Calculated properties

Sr2GeBr6 (P21/c) was studied in HSE06, where its theoretical minimum vertical gap between the valence and conduction bands equals 4.19 eV and its theoretical energy gap including spin-orbit interaction equals 4.00 eV.
Within HSE06, PbGaCl3 (C2/m) is found to have a theoretical minimum vertical gap between the valence and conduction bands of 3.77 eV, a theoretical energy gap including spin-orbit interaction of 3.12 eV and a theoretical direct gap Eg,dir with spin-orbit coupling included of 3.24 eV.
NiAuF6 (R-3) was studied in HSE06, where its theoretical minimum vertical gap between the valence and conduction bands equals 2.21 eV and its theoretical energy gap including spin-orbit interaction equals 1.92 eV.
Na2MgUTe4 (P2/m) was studied in HSE06, where its theoretical minimum vertical gap between the valence and conduction bands equals 1.76 eV.